{"compound": "LaZn3N3", "space_group": "P63/mmc", "system": "Cu substituting for Zn (4-fold site), 1 in 18", "method": "r2SCAN meta-GGA", "remark": "doubtful: the moment doesn't fit the electron count, so bands are partly filled on this k-mesh", "net spin magnetization integrated over the cell [Bohr magnetons]": 0.525, "maximum local spin moment [Bohr magnetons]": 0.155}
{"compound": "Cm3CdO4", "space_group": "R-3m", "system": "neutral Cm-on-Cd antisite, 32-atom cell", "method": "HSE06 hybrid DFT", "net spin magnetization integrated over the cell [Bohr magnetons]": 7.253, "maximum local spin moment [Bohr magnetons]": 6.539}
{"compound": "cubic indium gallium platinum oxide (In6Ga2PtO8)", "space_group": "Fm-3m", "system": "substitutional Pb on the In site (PbIn), 1 of 12 replaced", "method": "r2SCAN+rVV10", "remark": "doubtful: the moment doesn't fit the electron count, so bands are partly filled on this k-mesh", "net spin magnetization integrated over the cell [Bohr magnetons]": 0.556, "maximum local spin moment [Bohr magnetons]": 0.065}
{"compound": "monoclinic sodium beryllium sulfide (Na2BeS2)", "space_group": "C2/c", "system": "substitutional N on the S site (NS), 1 of 12 replaced", "method": "EV93", "net spin magnetization integrated over the cell [Bohr magnetons]": 1, "maximum local spin moment [Bohr magnetons]": 0.501}
{"compound": "K2PdF6", "space_group": "P-3m1", "system": "neutral F vacancy, 27-atom cell", "method": "r2SCAN meta-GGA", "net spin magnetization integrated over the cell [Bohr magnetons]": 1, "maximum local spin moment [Bohr magnetons]": 0.563}
{"compound": "orthorhombic AgCNS", "space_group": "Pnnm", "system": "substitutional Co on the Ag site (CoAg), 1 of 8 replaced", "method": "AM05+U", "net spin magnetization integrated over the cell [Bohr magnetons]": 2, "maximum local spin moment [Bohr magnetons]": 1.939}
{"compound": "monoclinic calcium vanadium manganese oxide (Ca2VMnO7)", "space_group": "Cm", "system": "neutral native Ca interstitial (Ca_i), supercell size: 33 atoms", "method": "DFT (PBEsol)", "net spin magnetization integrated over the cell [Bohr magnetons]": 8, "maximum local spin moment [Bohr magnetons]": 2.173}
{"compound": "orthorhombic BiSeO3Cl", "space_group": "P212121", "system": "neutral Se vacancy (VSe), supercell size: 24 atoms", "method": "DFT-LDA", "net spin magnetization integrated over the cell [Bohr magnetons]": 2, "maximum local spin moment [Bohr magnetons]": 1.042}
{"compound": "orthorhombic Li2O (lithium oxide)", "space_group": "Pnma", "system": "substitutional Fe on the Li site (FeLi) (3-fold site), 1 of 16 replaced", "method": "mBJ", "net spin magnetization integrated over the cell [Bohr magnetons]": 3, "maximum local spin moment [Bohr magnetons]": 2.817}
{"compound": "C40 chromium disilicide", "space_group": "P6222", "system": "substitutional Er on the Cr site (ErCr), 1 of 9 replaced", "method": "v2-sregTM", "remark": "doubtful", "net spin magnetization integrated over the cell [Bohr magnetons]": 2.023}
{"compound": "chalcopyrite cadmium germanium phosphide", "space_group": "I-42d", "system": "substitutional Ti on the Cd site (TiCd), 1 of 8 replaced", "method": "DFT (PBEsol)", "net spin magnetization integrated over the cell [Bohr magnetons]": 2, "maximum local spin moment [Bohr magnetons]": 1.042}
{"compound": "Ru2CoAl3", "space_group": "I4/mmm", "system": "Fe substituting for Co, 25% Fe", "method": "PBEsol+SOC", "net spin magnetization integrated over the cell [Bohr magnetons]": 2.643, "maximum local spin moment [Bohr magnetons]": 2.106, "maximum magnitude of the site-projected orbital moment [Bohr magnetons]": 0.088}